formula; symmetry; system; functional; minimum Ag–Te interatomic distance in charge state +1 [angstrom]; minimum Ag–Te interatomic distance in charge state 0 [angstrom]
2H-MoTe2; No. 194; Ag interstitial; DFT-HSE06; 2.83; 2.82